Simulation summary

hexagonal AlTa2C [#194], V_Ta–N complex, N adjacent to 3 Al and 1 Ta / PBEsol on rescaled r2SCAN geometries (remark: not checked against measurements; a site further from the vacancy may bind it more) / binding energy E_b between the vacancy and the N interstitial (zero-point vibrations omitted, positive if binding is favourable) -0.75 eV / vacancy trap binding energy for the nitrogen interstitial (attraction positive, r2SCAN ZPVE included) -0.75 eV